| crystal | symmetry | method | result |
|---|---|---|---|
| orthorhombic Sc<sub>2</sub>NiAl | Pmm2, #25 | DFT-r2SCAN | mean Bader atomic volume of scandium 12.0 Å^3; mean Bader atomic volume of nickel 23.4 Å^3; mean Bader atomic volume of aluminum 23.4 Å^3 |
| monoclinic Rb<sub>2</sub>K<sub>2</sub>PdO<sub>4</sub> | C2/m, #12 | DFT-r2SCAN | mean atomic volume 19.5 Å³/atom |
| Sr3Cu2Au4 | C2/m | DFT-r2SCAN | DOS at E<sub>F</sub> with SOC 0.36 per eV per atom |
| hexagonal Hf<sub>3</sub>RuAl<sub>3</sub>Ge<sub>2</sub> | P-62m, #189 | DFT-r2SCAN | unscreened Drude plasma energy 3.09 eV; minimum unscreened ħω_p over polarizations 3.00 eV; energy of the lowest plasmon mode 18.49 eV; solar absorptance of an opaque sample 48 %; visible transmittance T<sub>vis</sub> at a film thickness of 10 nm 21 %; bandwidth of hyperbolic dispersion 0.00 eV |
| monoclinic Rh<sub>4</sub>Sb<sub>3</sub>As | Pm, #6 | DFT-r2SCAN | maximum ρλ over the transport axes 27.8 ×10⁻¹⁶ Ω m² |
| cubic BaCa<sub>3</sub>Au | Pm-3m, #221 | DFT-r2SCAN | m(Ba) 0.17 μ_B |
| monoclinic C<sub>8</sub>H<sub>16</sub>BrCoN<sub>4</sub>O<sub>5</sub> | P2<sub>1</sub>/m, #11 | DFT-HSE06 | calculated band gap 3.12 eV |
| weberite-type Ag<sub>2</sub>NiCrF<sub>7</sub> | Imma, #74 | r2SCAN+U | hole eff. mass (a direction) 5.4 mₑ; hole effective mass along the b axis 8.9 mₑ; m<sub>h</sub>* along c 12 mₑ |
| tetragonal CsRbEu<sub>2</sub>Bi<sub>2</sub> | P4mm, #99 | r2SCAN+rVV10 | saturation magnetisation μ_0M_s 0.59 T |
| orthorhombic Sr<sub>2</sub>Fe<sub>3</sub>O<sub>3</sub>Se<sub>2</sub> | Pbam, #55 | DFT-HSE06 | calculated smallest direct gap 3.22 eV |
| orthorhombic Cr<sub>3</sub>NiB<sub>2</sub> | Fmm2, #42 | DFT-r2SCAN | mean Bader atomic volume of chromium 9.4 Å^3; mean Bader atomic volume of nickel 10.5 Å^3; mean Bader atomic volume of boron 8.4 Å^3 |
| monoclinic Y<sub>2</sub>Cr<sub>4</sub>Ga<sub>3</sub>C<sub>3</sub> | C2/c, #15 | DFT-r2SCAN | mean Bader charge on yttrium atoms 1.67 e; mean Bader charge on chromium atoms 0.95 e; mean Bader charge on gallium atoms -0.72 e; mean Bader charge on carbon atoms -1.67 e |
| C10H14B2Cl4N2O4Pd | P-1 | r2SCAN+rVV10 | mean Bader atomic volume of nitrogen 12.8 Å^3; mean Bader atomic volume of hydrogen 4.1 Å^3; mean Bader atomic volume of palladium 20.1 Å^3; mean Bader atomic volume of boron 1.9 Å^3; mean Bader atomic volume of carbon 10.6 Å^3; mean Bader atomic volume of oxygen 19.1 Å^3 |
| LaCoTeO6 | P312 | r2SCAN+U | electron occupation of the 5s subshell per tellurium atom 0.7; band center ε_5s − E<sub>VBM</sub> of occupied Te states -9.30 eV; electron occupation of the 5p subshell per tellurium atom 1.2; band center ε_5p − E<sub>VBM</sub> of occupied Te states -5.52 eV; electron occupation of the 2p subshell per oxygen atom 4.9; band center ε_2p − E<sub>VBM</sub> of occupied O states -2.71 eV |
| tetragonal Hf<sub>2</sub>IrCu | P4/mmm, #123 | DFT-r2SCAN | density of states at the Fermi level 0.70 per eV per atom |
| tetragonal La<sub>5</sub>Si<sub>2</sub>B<sub>8</sub> | P4/mbm, #127 | DFT-r2SCAN | mean atomic volume 16.7 Å³/atom |
| Ca8CuZn2 | C2/m | DFT-r2SCAN | density of states at the Fermi level 0.80 per eV per atom |
| orthorhombic Ni<sub>14</sub>CuIn | Amm2, #38 | DFT-r2SCAN | electron occupation of the 3d subshell per nickel atom 8.8; occupied Ni 3d band center relative to the Fermi level -2.18 eV; electron occupation of the 3d subshell per copper atom 9.7; occupied Cu 3d band center relative to the Fermi level -3.23 eV; electron occupation of the 5s subshell per indium atom 1.3; occupied In 5s band center relative to the Fermi level -7.43 eV |
| MnFe6Co2 | C2/m | DFT-r2SCAN | d ln M/d ln V 0.61; incompressibility K 161 GPa |
| cubic CuIr<sub>2</sub>Te<sub>4</sub> | Fd-3m, #227 | DFT-r2SCAN | mean atomic volume 24.2 Å³/atom |
| SrAg5Al2 | Immm | DFT-r2SCAN | spectral reflectance R(λ) at 450 nm 71 %; spectral reflectance R(λ) at 550 nm 81 %; spectral reflectance R(λ) at 633 nm 84 %; spectral reflectance R(λ) at 650 nm 83 % |
| tetragonal Mn<sub>2</sub>RhPt | I4/mmm, #139 | DFT-r2SCAN | elastic tensor component C<sub>11</sub> 237 GPa; elastic tensor component C<sub>12</sub> 113 GPa; elastic tensor component C<sub>13</sub> 134 GPa; elastic tensor component C<sub>33</sub> 249 GPa; elastic tensor component C<sub>44</sub> 118 GPa; elastic tensor component C<sub>66</sub> 110 GPa |
| tetragonal Ba<sub>2</sub>VS<sub>4</sub> | I4/mmm, #139 | DFT-r2SCAN | mean atomic volume 24.6 Å³/atom |
| tetragonal WMo<sub>6</sub>Cr | P4/mmm, #123 | DFT-r2SCAN | mean Bader atomic volume of tungsten 16.6 Å^3; mean Bader atomic volume of molybdenum 15.6 Å^3; mean Bader atomic volume of chromium 12.0 Å^3 |